{"compound": "gallium antimonide-I", "system": "Pdᵢ defect", "method": "DD-RSH-CAM", "closest palladium–gallium distance, charge state 0 [angstrom]": 2.53}